Crystal; Symmetry; Method; Remark; E_mix (ref. CaF2 and CaBr2, both Fm-3m) [meV atom⁻¹]
CaBrF; F-43m; PET-MAD-S 1.6 (machine-learned potential); doubtful: the cell and its end members may not have kept one structure; 325.4